ZrCu₂Rb₂Se₄ (C222) by r2SCAN+rVV10 -> cell volume per atom 26.3 Å3/atom
SbBr₃ (P6₃/mmc) by HSE06+D3 -> calculated energy gap 2.87 eV
Ce₃Li₂P₂O₄ (I4/mmm) by r2SCAN -> calculated density 5.49 g cm⁻³, formation energy with respect to competing phases 51 meV atom⁻¹, cohesive energy Ec 5.59 eV/atom, density of states at the Fermi energy 0.10 per eV per atom
ZnSrSb₂ (Pnma) by r2SCAN, with a core hole -> average Sb 3d5/2 core-electron binding energy (CEBE) in the core-hole approach 527.64 eV, range of Sb 3d5/2 core-level binding energies across sites 0.27 eV
AlRu₂B₂ (Cmmm) by r2SCAN -> E_f -0.38 eV/atom
CuLi₂SiP (R3m) by PBE -> E_f -0.32 eV/atom
HfHg₂Cl₆ (P312) by r2SCAN+rVV10 -> total magnetic moment per atom 0.00 μB per atom
AuLaTe₂ (P2₁2₁2₁), temperature: 300 by Boltzmann equation in PET-MAD, on a structure that the potential relaxed and DFT didn't -> average phonon linewidth as a percentage of frequency at 300 K from a BTE calculation with a machine learning potential (MLP) 20.2 %
Pb₃IF₅ (P4/nmm) by r2SCAN+rVV10 -> E_f -2.28 eV/atom
MgHg2TeO6 (C2/m) by r2SCAN -> E_f -1.23 eV/atom
Ag₃AsI₆ (C2/m) by at 0 K, the Pockels tensor -> largest linear electro-optic coefficient at constant strain 0.00 pm/V, maximum clamped electro-optic figure of merit n³r/ε (ε along the field) 0.00 pm/V, maximum clamped electro-optic figure of merit n³r 0.00 pm/V
ZrTi2S6 (C2/m) by r2SCAN -> calculated density 3.26 g cm⁻³, formation energy with respect to competing phases 18 meV atom⁻¹, cohesive energy Ec 5.22 eV/atom
Ba2Po5Te (P4/mmm) by r2SCAN -> optical transmission window width above the lowest-energy plasmon 0.14 eV, width of the photon-energy interval showing hyperbolic behaviour 0.00 eV, C*ab 32, perceptual lightness L* 90, red–green coordinate a* -4, b* (yellowness/blueness) 31
Cs2SrI4 (I4/mmm) by r2SCAN+rVV10 -> E_f -1.82 eV/atom
PbCs₄SbF₃ (P3m1) by rev-vdW-DF2 -> total magnetic moment per atom 0.00 μB per atom
Ga₂NiLi (Fm-3m) by PBE -> total magnetic moment per atom 0.00 μB per atom
InAuPd₂ (I4/mmm) by r2SCAN -> total magnetic moment per atom 0.00 μB per atom
RbAsH₂ (C2) by r2SCAN+rVV10 -> E_f -0.30 eV/atom
Pb2InS2Cl (P3m1) by r2SCAN+rVV10 -> total magnetic moment per atom 0.00 μB per atom
Bi₃NiNb₂Zr₃ (P6₃/mcm) by r2SCAN -> total magnetic moment per atom 0.00 μB per atom
CaZrTa2N4 (P-3m1) by PBEsol -> total magnetic moment per atom 0.00 μB per atom
K₂NbO₄H (Cm) by r2SCAN -> calculated energy gap 2.46 eV
SnLi₂O₃ (C2/m) by r2SCAN -> E_f -2.06 eV/atom
hexagonal ZnTe (P6₃mc) by r2SCAN+rVV10 with independent particles and r2SCAN+rVV10's gap, where absorption reaches 1 per μm -> optical absorption edge taken at α = 1 μm⁻¹ 1.98 eV
LaSeI (Pnma), temperature: 300 by Boltzmann equation in PET-MAD, on a structure that the potential relaxed and DFT didn't -> average lattice thermal conductivity at 300 K from the Boltzmann transport equation with a machine-learned potential 1.23 W m⁻¹ K⁻¹, highest principal lattice thermal conductivity at 300 K from the Peierls–Boltzmann equation with a machine-learned force field 1.37 W m⁻¹ K⁻¹, lattice thermal conductivity along the least conductive direction at 300 K (BTE, machine-learned potential) 1.09 W m⁻¹ K⁻¹, anisotropy factor κ_lat(max)/κ_lat(min) at T = 300 K from the BTE with MLIP force constants 1.26, Tr(κL)/3 of the isotope-pure crystal at 300 K from the phonon Boltzmann equation with an ML interatomic potential 1.24 W m⁻¹ K⁻¹, average phonon linewidth as a percentage of frequency at 300 K from a BTE calculation with a machine learning potential (MLP) 2.1 %
PtGe₂Se₄ (P2/m) by r2SCAN -> cell volume per atom 26.6 Å3/atom
As2TeSe2 (R-3m), temperature: 600, doping: 20 by scattering in proportion to the density of states in r2SCAN with spin-orbit coupling -> S (n-type, 10²⁰ cm⁻³, 600 K, τ ∝ 1/DOS) -29 μV K⁻¹, Seebeck coefficient at 600 K and a hole concentration of 10²⁰ cm⁻³ (scattering rate proportional to the DOS) 80 μV K⁻¹
Nb2CI2 (P-3m1) by r2SCAN+rVV10 -> E_f -0.57 eV/atom
Mg₄BaSi₃ (P4/mmm) by r2SCAN -> highest Γ-point phonon frequency without LO–TO splitting 390 1/cm, lowest optical phonon frequency 105 1/cm, frequency ω for in-phase motion of barium and its periodic copies 86 1/cm
SnNaCl₃ (R3c) by r2SCAN -> electronic dielectric constant 3.29
AuAg₃I₄ (P-43m) by r2SCAN+rVV10 -> total magnetic moment per atom 0.00 μB per atom
ZnBe3Te4 (P-43m) by HSE06 -> cell volume per atom 23.9 Å3/atom